rhombohedral In8Ga7SbP16 [R3m] by r2SCANh -> atomic volume 23 Å³ per atom
orthorhombic Ba2BiO2(AsO4) [Cmc21], (130) face by DFT (r2SCAN) -> E_vac − E_VBM 4.6 eV